DFT results

* Co$_{4}$NiRh$_{3}$ (Pm): PBEsol density of states within about 0.2 eV of the Fermi level 1.442 states/eV per atom, spin polarisation near the Fermi level -16.53 %, largest spin moment on one atom 1.760 μB
* H$_{10}$N$_{2}$Si$_{5}$Te$_{2}$ (C2/c), under 6 GPa pressure: HSE06 computed smallest direct gap 2.771 eV
* Ge2Te5 (C2/m), +1.8% shear strain between [100] and [010]: PBEsol energy relative to the unstrained cell 0.600 meV/atom, shear stress 0.354 GPa
* CSi$_{2}$V$_{2}$Y$_{2}$ (C2/m): r2SCAN formation energy -0.73 eV per atom